DFT results

Cs3Rb3Zn2HgTe3 in Imm2
functional: hybrid DFT (HSE06)
remark: doubtful: it includes the strain energy of another functional's geometry
energy relative to the composition-weighted average of CsRbHgTe and CsRbZnTe in their F-43m forms: 0.016 meV/atom